{"formula": "unsupported (101) nanosheet comprising 8 cationic layers of orthorhombic Pca21-HfO2", "case": "biaxially strained by +1.5%, bare surfaces, polar axis [001]", "xc": "r2SCAN+rVV10", "remark": "not checked against measurements; it may have no barrier to the lower form; only metastable", "mean bond length in cation layer 1 (counted from the polarization's positive face) [Å]": 2.059, "mean bond length in cation layer 2 (counted from the polarization's positive face) [Å]": 2.126, "mean bond length in cation layer 3 (counted from the polarization's positive face) [Å]": 2.139, "mean bond length in cation layer 4 (counted from the polarization's positive face) [Å]": 2.125, "mean bond length in cation layer 5 (counted from the polarization's positive face) [Å]": 2.123, "mean bond length in cation layer 6 (counted from the polarization's positive face) [Å]": 2.129}
{"formula": "the first transition state in the aqueous cleavage of the Hf-O bond of Hf(OH)3-OSi(OH)3 (a cluster model of a silicate of Hf) by HF with H3O⁺", "case": "3 further explicit waters, etchant at 1 mol/L, its parts already together, a path on which the metal first binds the new group; at this point: Hf-F forms", "xc": "B3LYP-D4/C-PCM", "Hf-O distance (bond to the leaving group) [Å]": 1.994, "magnitude of the imaginary frequency [cm-1]": 116, "Hf-F distance (forming bond) [Å]": 2.876, "angle between the forming bond and the bond to the leaving group [degrees]": 76}
{"formula": "Ge–O bond-breaking reaction in the etching of SiGe oxide by aqueous HF with H3O⁺, modeled by the GeF3-OSiH3 cluster", "case": "1 M pre-complexed etchant, +3 explicit H2O, associative route", "xc": "ωB97M-V/SMD//B3LYP-D4", "remark": "this method missed its lab check", "electronic energy of the product complex relative to the separated reactants [kJ/mol]": -104.9}
{"formula": "m-ZrO2", "case": "T = 300 K, BTE-RTA", "xc": "r2SCAN + Boltzmann transport (3- and 4-phonon and isotope scattering)", "remark": "the host's anharmonic force constants fit less well than usual", "phonon frequency (below which 10% of the heat is carried) [THz]": 0.90, "phonon frequency (below which 50% of the heat is carried) [THz]": 2.9, "phonon frequency (below which 90% of the heat is carried) [THz]": 8.3}
{"formula": "β-Si3N4", "sg": "#176", "case": "Sn-for-Si substitution (SnSi), lowest formation energy configuration for each q", "xc": "DD-r2SCAN", "remark": "not checked against measurements", "lowest principal value of the elastic dipole (positive if it expands the crystal) (charge -2, Fermi level at the valence band top) [eV]": 8.4, "middle principal value of the elastic dipole (positive if it expands the crystal) (charge -2, Fermi level at the valence band top) [eV]": 9.7, "highest principal value of the elastic dipole (positive if it expands the crystal) (charge -2, Fermi level at the valence band top) [eV]": 31.6}
{"formula": "SiMe(NMe2)3 adsorbed on α-cristobalite SiO2(101) with 4.9 single silanols per nm²", "case": "associative (non-dissociative) adsorption at 0.61 nm⁻²", "xc": "ωB97M-V//r2SCAN+rVV10", "remark": "the same calculation in r2SCAN+rVV10 missed its lab check", "adsorption energy (negative if bound) [eV]": -1.00}
{"formula": "amorphous In3GaZn2O8 capped with amorphous HfO2", "case": "interstitial H (charge +1; 0.2 Å into the amorphous HfO2 from the interface; nearest its centre are H at 0.0 Å, O at 1.0 Å and O at 2.1 Å) in a stack", "xc": "PBEsol on HSE06 geometries", "remark": "atoms' shifts narrowly missed their lab check; one small model of the interface", "initial-state O 1s binding-energy shift caused by the defect (one atom 3.1 Å from the defect's centre) [eV]": 0.18, "initial-state In 3d binding-energy shift caused by the defect (one atom 3.2 Å from the defect's centre) [eV]": 0.14, "initial-state O 1s binding-energy shift caused by the defect (one atom 3.6 Å from the defect's centre, the lower in value of 2 sorts there) [eV]": 0.19, "initial-state O 1s binding-energy shift caused by the defect (one atom 3.6 Å from the defect's centre, the higher in value of 2 sorts there) [eV]": 0.35}
{"formula": "loss of one O atom from adsorbed MoO2Cl2 to the Mo(110) surface, leaving MoOCl2* and O*, at a silicon precoverage of 10.7 atoms per nm²", "case": "1.12 nm² surface supercell", "xc": "rev-vdW-DF2", "remark": "the barrier may be too high, as the path starts above the reactants' lowest state; the saddle has no imaginary mode on a rigid slab; the surface itself rearranges", "Mo-O distance in the transition state (breaking bond) [Å]": 2.74, "net Bader charge on the adsorbate in the transition state [e]": -1.69, "zero-point correction to the forward barrier [eV]": -0.01}